gas-phase dissociative ionization e⁻ + SiCl2(NEtMe) → SiCl(NEtMe)⁺ + Cl + 2 e⁻
functional: PBE0-D3(BJ)//ωB97X-D3(BJ)
remark: not checked against measurements
thermochemical threshold at 0 K: 11.08 eV

gas-phase dissociative electron attachment e⁻ + AsHMe2 → AsHMe⁻ + CH3
functional: r²SCAN-D4//ωB97X-D3(BJ)
remark: not checked against measurements
thermochemical threshold at 0 K: 1.65 eV

the gas-phase dissociative electron attachment e⁻ + Al(SH) → Al⁻ + SH
functional: PBE0-D3(BJ)//ωB97X-D3(BJ)
remark: not checked against measurements
thermochemical threshold at 0 K: 3.32 eV

the gas-phase ion-pair formation e⁻ + ZrCl2(OH) → ZrCl(OH)⁺ + Cl⁻ + e⁻
functional: ωB97M-V//ωB97X-D3(BJ)
remark: not checked against measurements
thermochemical threshold at 0 K: 8.44 eV

gas-phase DEA reaction MnH(CO)5 + e⁻ → Mn(CO)5⁻ + H
functional: PBE0-D3(BJ)//ωB97X-D3(BJ)
remark: not checked against measurements; the double hybrid and the other functionals disagree
thermochemical threshold at 0 K: 0.16 eV

gas-phase DEA reaction PF2Br + e⁻ → PFBr⁻ + F
functional: r²SCAN-D4//ωB97X-D3(BJ)
remark: not checked against measurements
thermochemical threshold at 0 K: 4.01 eV

gas-phase dissociative electron attachment e⁻ + In(OMe) → In⁻ + OCH3
functional: ωB97M-V//ωB97X-D3(BJ)
remark: not checked against measurements; an atom's spin-orbit lowering may be too small
thermochemical threshold at 0 K: 3.11 eV

gas-phase reaction e + HfF2(NH2) → NH2⁺ + HfF2 + 2e
functional: r²SCAN-D4//ωB97X-D3(BJ)
remark: not checked against measurements; the spin-orbit correction may lower a closed shell slightly too much
thermochemical threshold at 0 K: 15.63 eV